With harmonic transition-state theory on rev-vdW-DF2, we obtain for the reaction RuCl2(CO)3* + H* → RuCl(CO)3* + HCl* on Ru(0001) (remark: this method missed its lab check on barriers; the path's real top is probably higher; only an estimate, as no saddle converged) a log10 of the forward rate constant in s⁻¹ (200 °C, per site at unit coverages) of -5.7, a log10 of the forward rate constant in s⁻¹ (300 °C, per site at unit coverages) of -2.4 and a log10 of the forward rate constant in s⁻¹ (400 °C, per site at unit coverages) of -0.1.